seventh transition state in the aqueous cleavage of the Si-N bond of Si(NH2)3-NHSi(CH3)3 (a cluster model of SiCN) by H3PO4, 3 further explicit waters, etchant at 1 mol/L, associative path; at this point: H transfer | B3LYP-D4/C-PCM | Si–N_LG distance (LG: leaving group): 1.868 angstrom | magnitude of the unstable-mode frequency: 703 1/cm
first intermediate in HF-induced Si–N bond rupture in water for a Si(NH2)3–N(CH3)SiH3 cluster representing SiCN, 3 further explicit waters, etchant at 1 mol/L, associative path; at this point: adduct | B3LYP-D4/C-PCM | Si–N_LG distance (LG: leaving group): 1.745 angstrom | new-bond length d(Si–F): 1.744 angstrom | angle between the newly formed bond and the leaving-group bond: 93 °